| Crystal | Method | Remark | Excess energy of the hop-down transition state over the terrace-hop transition state [eV] |
|---|---|---|---|
| stepped Cu(100) with a single Cu adatom and a close-packed step having Ru at every second edge position | r2SCAN+rVV10 | this method missed its lab check on barriers; the added element's arrangement is assumed | 0.059 |